DFT results

Calculations on HfZr2S2Te2Se2 in Cm with rev-vdW-DF2 (remark: doubtful: it includes the strain energy of another functional's geometry) yield a formation energy of -1.30 eV atom⁻¹.

Calculations on Ca₃Hf₂TaN₆ in C2/m, monoclinic with PBEsol yield a formation energy of -1.61 eV atom⁻¹.

Calculations on TiRu₂Si in Fm3̄m, cubic with optB88-vdW (remark: doubtful: it includes the strain energy of another functional's geometry) yield a formation energy of -0.80 eV atom⁻¹.

With SevenNet-l3i5 (machine-learned potential), we obtain for Hf₂PdSi₂ in C2/m, monoclinic a formation energy of -0.89 eV atom⁻¹.

With r²SCAN, we obtain for Pd3Al in I4/mcm a formation energy of -0.65 eV atom⁻¹.

Calculations on ordered Mg₀.₅Zn₀.₅S in Cm, monoclinic with HSE06 yield a formation energy of -1.24 eV atom⁻¹.

Calculations on Cs₂TaBr₂Cl₂I₂ in Fmmm, orthorhombic with PBEsol yield a formation energy of -1.45 eV atom⁻¹.

With LDA, we obtain for SnSiGe2Se8 in C2 (remark: doubtful: it includes the strain energy of another functional's geometry) a formation energy of -0.23 eV atom⁻¹.

Calculations on BaInAgSSe2 in Cmcm with optB88-vdW (remark: doubtful: it includes the strain energy of another functional's geometry) yield a formation energy of -0.99 eV atom⁻¹.

With BEEF-vdW, we obtain for Pt₅PdTe₉S₃ in Cm, monoclinic (remark: doubtful: it includes the strain energy of another functional's geometry) a formation energy of -0.27 eV atom⁻¹.

With PBEsol, we obtain for Ca₅Pd₄Ag in P4/mmm, tetragonal a formation energy of -0.56 eV atom⁻¹.

Calculations on HfMoSb₄ in Cm, monoclinic with r²SCAN yield a formation energy of -0.24 eV atom⁻¹.

With PBEsol, we obtain for Ti₂Pd₂Ag in P4/mbm, tetragonal a formation energy of -0.39 eV atom⁻¹.

Calculations on TaRh₃ in P6₃/mmc, hexagonal with optB88-vdW (remark: doubtful: it includes the strain energy of another functional's geometry) yield a formation energy of -0.57 eV atom⁻¹.

Calculations on CaMgTe₂O₈ in P3̄m1, trigonal with r²SCAN yield a formation energy of -1.71 eV atom⁻¹.

With SevenNet-l3i5 (machine-learned potential), we obtain for Ca₄RuO₆ in R3̄c, rhombohedral a formation energy of -2.41 eV atom⁻¹.